Simulation summary

formula & symmetry & system & functional & remark & result \\
\hline
zircon-type ZrSiO4 & - & substitutional vanadium impurity at the Si site & DFT (r2SCAN) & - & local moment on the V atom (charge -2, in its PAW sphere) 2.21 μB \\
4H-silicon carbide & P6_3mc & Mg-B pair (MgSi–BSi), 4H polytype, charge state 0, S = 3/2, both on quasi-cubic Si sites, approximately C1 symmetry & PBEsol on HSE06 geometries & such values missed their lab check; the ground state is unsure; not corrected for spin contamination; values under 150 MHz may be the supercell's; D's sign means little & zero-field splitting D (spin-spin part only) -276 MHz; size of the zero-field splitting E (spin-spin part only) 80 MHz \\
reaction Sc(acac)3* → Sc(CH3C(O)CHC(CH2)O)(acac)2* + H* on Al/Sc-terminated Al3Sc(111) precovered with 3.4 C2H5 per nm² & - & 2.03 nm² cell, acac: acetylacetonate & optB88-vdW//rev-vdW-DF2 & the same calculation in rev-vdW-DF2 missed its lab check on clean surfaces' barriers; the layer rearranges into a higher form than its reference, and a lower one may exist & activation barrier from the adsorbed reactant 1.09 eV \\
InGaZnO4 (IGZO) & - & primary knock-on oxygen atom, layered Ga/Zn-ordered phase, b < a < c, coordinated to 1 Ga + 3 In, 182 atoms, T = 0 K, direction about 3° from [100] at 62° to the closest bond, passing 0.9 Å from the In atom 3.9 Å along the path, one run at 14.3 eV recoil & HSE06 on r2SCAN geometries & not checked against measurements; may depend on the k-points and the cell's size & energy stored in the relaxed damage 6.46 eV \\
reaction Ni(dmap)2(g) + AlH3(N(CH3)3)(g) → NiAl(s) + 2 CH3N(CH3)CH2C(CH3)O(g) + N(CH3)3(g) + 5/2 H2(g) & - & dmap: 1-dimethylamino-2-propoxide & rev-vdW-DF2 & this method missed its lab check, putting depositions too far uphill & electronic reaction energy -0.27 eV; reaction free energy with each gas at 1 bar (200 °C) -3.40 eV; reaction free energy with each gas at 1 bar (300 °C) -3.97 eV; reaction free energy with each gas at 1 bar (400 °C) -4.55 eV \\
monoclinic zirconium dioxide & - & F-Cl pair (F(i)–Cl(O)), charge +1, spin 1/2, on the O site with 3 Zr at a mean 2.09 Å, about C1 symmetry, nucleus: Cl with 1 O at 2.21 Å, 4 Zr at 2.47 to 2.92 Å and 1 F at 2.49 Å, part of the defect, 2.21 Å from the atom with the most spin & hybrid DFT (HSE06) & this charge is never the stable one; the isotropic part lacks core polarization; in a test radical the isotropic part was over 25% off the all-electron value & principal ³⁵Cl hyperfine value (smallest in size) 40.6 MHz; principal ³⁵Cl hyperfine value (middle in size) 41.1 MHz; principal ³⁵Cl hyperfine value (largest in size) 187 MHz \\
MgZnSe2 & P-4m2 & Pd on Mg's site, an ordered alloy & r2SCAN+rVV10 with HSE06 band edges & less sure for a partly filled d or f shell; the host's gap may be too narrow & transition level above valence band (+1/0) 0.80 eV; transition level below conduction band (+1/0) 2.15 eV; transition level above valence band (0/-1) 1.73 eV; transition level below conduction band (0/-1) 1.21 eV \\
hydroxylated α-Al2O3(0001) slab bearing 15.3 bridging OH per square nanometer of surface & - & gain peak (mostly the bend of OH bonded to two Al and Ru) in the infrared difference spectrum (after less before, reacting groups only, field normal to the surface, 20 cm-1 line width) of the step Ru(dmbd)(CO)3 → Ru(dmbd)(CO)2* + CO (dmbd = 2,3-dimethylbutadiene), simulation cell of 1.4 nm² & r2SCAN+rVV10 & such values missed their lab check in r2SCAN+rVV10; the product may have lower forms & harmonic wavenumber 1137 cm-1 \\
monoclinic gallium(III) oxide & - & substitutional Co impurity at the Ga site (CoGa), 6-fold O-coordinated Ga site, mean distance 2.00 Å, total magnetic moment 0 μB for q = 0 and 1 μB for q = -1, metastable configuration for q = -1 & DD-r2SCAN & the spin is unsure; a lower electronic state was found; such values missed their lab check & relaxation energy (charge 0, from the geometry of charge -1) 1.51 eV; Huang Rhys factor (charge 0, from the geometry of charge -1) 26; effective phonon energy (charge 0, along the 0/-1 configuration coordinate) 54 meV; relaxation energy (charge -1, from the geometry of charge 0) 1.50 eV; Huang Rhys factor (charge -1, from the geometry of charge 0) 30; effective phonon energy (charge -1, along the 0/-1 configuration coordinate) 46 meV \\
InP & F-43m & S on P's site at the P core of the Lomer edge dislocation, Burgers vector 1/2⟨110⟩, line along ⟨110⟩, glide plane (001), core structure: 5/7 ring, one defect per 16.7 Å of line & dielectric-dependent r2SCAN hybrid on r2SCAN geometries & the same calculation in r2SCAN missed its lab check in Si; includes the potential of a charged line, which depends on the cell; the crystal between the cell's cores is strongly sheared & binding energy to the dislocation (positive if they attract, charge +1) 0.19 eV \\
clean Ru(0001) & - & ordered monolayer of the alcohol C10H5F17O (R-OH → RO* + ½ H2, R = 1H,1H,2H,2H-perfluorodecyl), molecules packed at 3.17 per nm², 2 to a cell & r2SCAN+rVV10 on rev-vdW-DF2 geometries & this kind of calculation missed its lab check; such changes were mostly too negative & change in work function on coating 0.05 eV \\
Aurivillius-phase strontium bismuth tantalate & Cmc2_1 & F interstitial (F(i)) & DFT (r2SCAN) & the spin is unsure; a lower state may be missing; the guest may have taken a host atom's site & unpaired electrons (charge +4) 1; unpaired electrons (charge +3) 0.0; unpaired electrons (charge +1) 0.0; local moment on the F atom (charge +4, in its PAW sphere) 0.00 μB \\
interstitial C near the interface of SiO2 on 4H-SiC(1-100) & - & 1.0 Å into the amorphous SiO2 from interface 2, bonded to 1 C + 3 Si at charge +2, bonded to 1 C + 2 Si at charge -2 & DFT (r2SCAN) & one site in one model; one charge is only metastable; includes a wider rearrangement of the stack; the defect moves or rebonds away from this site; not converged with the cell's size; the same calculation in HSE06 missed its lab check & transition level above valence band of 4H-SiC (+1/0) -0.31 eV; transition level above valence band of 4H-SiC (0/-1) 3.47 eV \\
N(CH3)2-precovered (3.9 nm⁻²), Si-terminated TaSi2(10-12) with adsorbed Si3H8 & - & A = 1.53 nm² & RPBE//rev-vdW-DF2 & the same calculation in rev-vdW-DF2 missed its lab check on clean surfaces; an adsorbed state may be short-lived; it may split as it lands & adsorption energy (negative if bound) 0.40 eV \\
aqueous-phase deprotonation reaction [Co(HSO4)(H2O)5]²⁺ → [Co(SO4)(H2O)5]⁺ + H⁺ & - & ligand, in any protonation state: sulfate & PBE0-D3(BJ)/SMD//B3LYP-D4 with 12 explicit outer waters & the same calculation in ωB97M-V/SMD missed its lab check; the method's mean absolute error on like measurements is 2.2 log units & pKa at 25 °C -8.1 \\
a Ge vacancy near the interface of SiO2 on Ge(001) & - & 4.9 Å into the Ge from interface 1, at a site bonded to 4 Ge & hybrid DFT (HSE06) & one site in one model & net spin moment (charge state -2) 0.00 μB; shortest distance across the vacancy, Ge-Ge (charge state -2) 3.08 Å \\
bare Si(111), with adatoms and rest atoms (2×2) & - & C atom (in CH3In; bonded to 3 H and In) of reacted InMe3 (split into CH3In (on Si) and 2 × CH3 (on Si)), coverage 0.65 per nm² & HSE06 ΔSCF on r2SCAN+rVV10 geometries & not checked against measurements; the real surface's full reconstruction is left out; other products may be lower & core-level C 1s binding-energy shift (relative to C bonded to 3 H and In in gaseous InMe3) -1.28 eV \\
V_N–H complex near the Si3N4/polar GaN interface & - & interface 1 (Si3N4 on Ga-polar GaN(0001)), 3.9 Å into the GaN & hybrid DFT (HSE06) & one site in one model; the passivant doesn't stay bonded at the defect; not checked against measurements & binding energy (positive if bound) relative to a free H atom (charge +2 before and after) 3.32 eV; binding energy (positive if bound) relative to a free H atom (Fermi level at the VBM of GaN) 2.81 eV; binding energy (positive if bound) relative to a free H atom (Fermi level at mid-gap of GaN) 2.13 eV \\
W(110), with half a layer of O in threefold hollows (2×1) & - & surface W atom (bonded to O and 10 W, and to O of the adsorbate; 1.2 Å below the adsorbate-free surface's top heavy atom) beside the adsorbed product of the step H2O → OH* + H* (H2O dissociates at a bond to H), coverage 0.88 per nm² & RPBE ΔSCF on r2SCAN+rVV10 geometries & its lab check passed, but had no case like this; the product may have lower forms & core-level W 4f7/2 binding energy (from the Fermi level, calibrated to one measured line) 31.71 eV; core-level W 4f7/2 binding-energy shift (relative to the substrate's own line) 0.31 eV \\
Ge & - & Ce on a lattice site, using elemental reference phases for the atomic chemical potentials & hybrid DFT (HSE06) & an unsure finite-size correction; a hybrid suits this metal reservoir poorly; not checked against measurements & formation energy with Fermi level in mid gap 0.74 eV; most stable charge with Fermi level in mid gap -1 e; formation energy with Fermi level at valence band top (charge -1) 1.12 eV \\
HCO* dissociation to CH* + O* over Si-terminated HfSi(210) (lattice constants b < c < a) & - & - & r2SCAN+rVV10//rev-vdW-DF2 & not checked against measurements & reaction energy (each species adsorbed separately) -1.71 eV \\
F/Mo(110) at a coverage of 1.2 atoms/nm² & - & recoil ejection of F from the surface, outermost F atom with 3 F-Mo bonds to the surface, recoil along the outward surface normal, 0.84 nm² cell, 0 K & DFT (r2SCAN) & this method missed its lab check on differences between elements' cohesive energies & frozen-atom removal energy (to take neutral F far away with every atom frozen) 5.21 eV \\
amorphous In-Ga-Zn-O (In:Ga:Zn = 2:1:2) & - & Ga atom (bonded to 4 O; to 5 O without the defect; 3.87 Å from the defect) at interstitial H (charge +1; as a hydroxyl; nearest metals Zn at 2.5 Å, In at 2.7 Å, Zn at 2.7 Å, In at 2.8 Å and In at 3.5 Å) & HSE06 on r2SCAN geometries & such values missed their lab check; a learned potential made the glass; includes a lasting rearrangement of the glass; the sign means little, as η is near 1 & quadrupole coupling C_Q of ⁷¹Ga -21.0 MHz \\
hydroxylated monoclinic HfO2(001), with 7.6 bridging OH per nm², after adding 7.6 HF per nm² & - & one impact of a neutral 25 eV Ar atom, incident along the normal, on a line that passes 1.80 Å from H 0.1 Å above the top and 0.96 Å from F 0.9 Å below the top, slab at 0 K & r2SCAN molecular dynamics & the total energy wasn't well conserved; one trajectory, not a mean & greatest recoil energy of any of the slab's O atoms 1.70 eV; greatest recoil energy of any of the slab's Hf atoms 1.05 eV; greatest recoil energy of any of the slab's H atoms 0.85 eV; greatest recoil energy of any of the slab's F atoms 9.00 eV \\